{"formula": "beta-Ga2O3", "sg": "C2/m", "case": "Ge on Ga's site next to Ti on Ga's site, charge +1, spin 1/2, on the Ga site with 4 O at a mean 1.84 Å and the Ga site with 6 O at a mean 2.00 Å, about C1 symmetry, nucleus: Ga with 6 O at 1.93 to 2.04 Å, 3.11 Å from the atom with the most spin", "xc": "r2SCAN on HSE06 geometries", "remark": "rough, as it's sensitive to the k-mesh; the isotropic part lacks core polarization; in a test radical the isotropic part was over 25% off the all-electron value", "⁶⁹Ga isotropic hyperfine coupling [MHz]": 123, "anisotropic part (A∥ − a_iso)/2 of the ⁶⁹Ga hyperfine interaction [MHz]": 0.83}
{"formula": "gallium nitride", "case": "Ca-F pair (Ca(Ga)–F(i)), charge -1, spin 1/2, about C1 symmetry, nucleus: Ga with 4 N at 1.93 to 1.95 Å, 4.5 Å from the atom with the most spin", "xc": "PBEsol on HSE06 geometries", "remark": "the isotropic part lacks core polarization", "⁶⁹Ga isotropic hyperfine coupling [MHz]": 13.0, "anisotropic part (A∥ − a_iso)/2 of the ⁶⁹Ga hyperfine interaction [MHz]": 6.59}
{"formula": "gallium arsenide", "case": "substitutional Mn impurity at the Ga site (MnGa), charge -1, spin 5/2, about Td symmetry, nucleus: Ga with 4 As at 2.45 to 2.46 Å, 6.93 Å from the atom with the most spin, mean of 12 alike", "xc": "HSE06", "remark": "the isotropic part lacks core polarization", "⁶⁹Ga isotropic hyperfine coupling [MHz]": 0.50, "anisotropic part (A∥ − a_iso)/2 of the ⁶⁹Ga hyperfine interaction [MHz]": 0.05}
{"formula": "gallium phosphide", "case": "antisite Ga on the P sublattice (GaP), charge 0, spin 1, about C3v symmetry, nucleus: Ga with 4 P at 2.36 to 2.37 Å, 5.96 Å from the atom with the most spin, mean of 6 alike", "xc": "PBEsol on HSE06 geometries", "remark": "the ground state is unsure; the isotropic part lacks core polarization", "⁶⁹Ga isotropic hyperfine coupling [MHz]": 18.0, "anisotropic part (A∥ − a_iso)/2 of the ⁶⁹Ga hyperfine interaction [MHz]": 2.98}